Task: estimate the DFT-r2SCAN result for ScMoB4 (Immm).
Answer: formation energy -0.74 eV/atom

Q: What does DFT-r2SCAN give for LiAgPd2F6 (R3)?
A: The theoretical least direct gap is 1.98 eV.

Q: What does r²SCAN+rVV10 give for YPSe3S (P-1)?
A: The electrons per atom (filled shells, Y 4d) is 1.7, the electrons per atom (filled shells, P 3p) is 2.9, the electrons per atom (filled shells, Se 4p) is 4.5, the band centre from the valence band top (filled shells, Se 4p) is -2.08 eV, the electrons per atom (filled shells, S 3p) is 4.5 and the band centre from the valence band top (filled shells, S 3p) is -2.22 eV.

Task: estimate the r²SCAN+rVV10 result for Sc3In2Se6 (C2/m).
Answer: resistivity times mean free path along worst axis 65.0 ×10⁻¹⁶ Ω m²

Task: estimate the DFT-r2SCAN result for Ir6CuGa5 (Cmmm).
Answer: mean interband ε2 from 800 to 2500 nm 20

Q: What does DFT-r2SCAN give for TiRh6Ga (P4/mmm)?
A: The quadrupole coupling size (Ga) is 2.58 MHz and the highest NQR line (Ga) is 1.29 MHz.

Task: estimate the r²SCAN+rVV10 result for C15H11Br2CuN2O (P-1).
Answer: theoretical least direct gap 0.54 eV

Task: estimate the r²SCAN+rVV10 result for Cs2BiTe3 (Cmcm).
Answer: states at the Fermi level per eV per atom of its element (Bi 6s) 0.012, states at the Fermi level per eV per atom of its element (Bi 6p) 0.078, states at the Fermi level per eV per atom of its element (Te 5s) 0.004 and states at the Fermi level per eV per atom of its element (Te 5p) 0.18